Simulation summary

Ru(PF3)5* dissociation into Ru(PF3)4* and PF3* on Ru(0001) by rev-vdW-DF2 (remark: this method missed its lab check; the saddle is mainly another motion than the bond's breaking) → activation barrier from the adsorbed reactant 0.44 eV, energy of the transition state relative to the gas-phase reactant -0.07 eV
CH2C(O)O* dissociation into CH2* and CO2* on Mo(111) by rev-vdW-DF2 (remark: this method missed its lab check) → activation barrier from the adsorbed reactant 1.22 eV
the reaction CCHCHCHCCCH2CO* → CH2CCCHCHCHC* + CO* on Rh(211) by rev-vdW-DF2 (remark: this method missed its lab check) → activation barrier from the adsorbed reactant 0.36 eV